Relaxed structures from a DFT study of the reaction HfCl4 → HfCl3* + Cl* (dissociative adsorption) on bare monoclinic WO3(001)

They can include metastable forms and reference structures, such as a clean host or a free molecule. Learned potentials proposed many of the starting structures, and made any amorphous part.

A slab (Cl4HfO96W32), relaxed in r2SCAN+rVV10 with the first 64 atoms held:
133
Lattice="10.4162 0 0 -0.0416 10.4161 0 0 0 32.5" pbc="T T F"
O 4.424 1.112 6
O 9.318 1.441 6.007
O 9.612 6.32 6
O 4.089 6.649 6.007
W 4.149 1.048 7.661
W 9.276 1.123 7.662
O 8.126 4.812 7.746
O 2.88 4.854 7.699
W 4.048 6.331 7.662
W 9.336 6.256 7.661
O 2.897 10.02 7.746
O 8.067 10.062 7.699
O 2.665 2.281 7.782
O 5.56 5.126 7.781
O 7.852 7.489 7.782
O 0.332 10.335 7.781
O 7.856 2.3 8.171
O 0.109 2.528 8.24
O 5.28 2.56 8.194
O 0.368 5.108 8.168
O 2.628 7.508 8.171
O 5.297 7.736 8.24
O 0.051 7.768 8.194
O 5.555 10.316 8.168
W 1.564 3.659 8.407
W 6.672 3.763 8.408
W 6.751 8.867 8.407
W 1.444 8.971 8.408
O 9.296 0.739 9.964
O 3.805 1.02 9.976
O 4.067 5.947 9.964
O 8.992 6.228 9.976
O 1.916 3.687 10.095
O 6.723 4.072 10.104
O 7.103 8.895 10.095
O 1.494 9.28 10.104
W 4.214 0.994 11.665
W 9.344 1.102 11.664
O 0.459 2.131 11.727
O 5.624 2.179 11.666
O 8.207 2.538 11.728
O 0.05 4.708 11.725
W 9.402 6.202 11.665
W 4.115 6.31 11.664
O 5.646 7.339 11.727
O 0.395 7.387 11.666
O 2.978 7.746 11.728
O 5.237 9.916 11.725
O 3.039 2.491 12.233
O 5.211 4.751 12.222
O 2.626 5.152 12.223
O 8.226 7.699 12.233
O -0.018 9.959 12.222
O 7.813 10.36 12.223
W 1.601 3.622 12.293
W 6.707 3.694 12.293
O 7.883 5.107 12.284
W 6.788 8.83 12.293
W 1.478 8.902 12.293
O 2.654 10.315 12.284
O 4.554 1.029 13.857
O 9.432 1.367 13.868
O 9.741 6.237 13.857
O 4.203 6.575 13.868
O 6.742 3.258 13.977
O 1.204 3.59 13.992
O 1.503 8.469 13.976
O 6.383 8.799 13.986
W 4.15 0.986 15.549
O 3.073 4.708 15.539
O 8.249 9.928 15.538
W 9.448 0.923 15.558
O 2.712 2.119 15.601
O 8.325 4.682 15.648
O 5.741 5.095 15.617
W 4.225 6.134 15.55
W 9.338 6.21 15.557
O 7.904 7.34 15.593
O 3.092 9.872 15.606
O 0.506 10.306 15.653
O 7.962 2.096 16.108
O 5.283 2.493 16.093
O 0.503 5.128 16.113
O 2.728 7.288 16.091
O 0.065 7.711 16.11
O 5.677 10.337 16.117
O 0.133 2.457 16.186
W 6.804 3.522 16.167
W 1.537 3.621 16.151
O 5.315 7.656 16.182
W 1.593 8.73 16.182
W 6.723 8.828 16.172
O 3.849 0.914 17.733
O 4.193 5.79 17.725
O 9.393 0.574 17.752
O 9.074 6.204 17.753
O 7.173 8.8 17.848
O 2 3.595 17.85
O 6.793 3.87 17.868
O 1.677 9.071 17.882
W 4.223 0.852 19.418
W 4.281 6.123 19.418
W 9.427 6.098 19.448
W 9.484 0.916 19.451
O 0.513 2.06 19.475
O 0.158 4.656 19.461
O 8.283 2.369 19.595
O 0.46 7.275 19.631
O 5.712 7.251 19.569
O 5.351 9.873 19.57
O 5.613 2.065 19.684
O 3.119 7.558 19.749
O 3.1 2.347 20.044
W 1.698 3.537 19.986
O 2.767 5.039 20.03
O 7.984 4.995 19.984
O 0.142 9.906 20.009
W 6.839 3.509 20.139
O 5.311 4.71 20.089
O 8.329 7.562 20.08
O 7.971 10.251 20.075
W 1.609 8.709 20.199
W 6.893 8.739 20.156
O 2.822 10.208 20.155
O 1.185 3.508 21.663
O 6.936 3.262 21.807
O 6.506 8.696 21.798
O 1.563 8.448 21.862
Cl 9.583 1.415 22.308
Cl 9.776 5.786 22.322
Hf 10.157 3.576 23.242
Cl 1.477 3.492 24.746
Cl 8.383 3.662 24.734
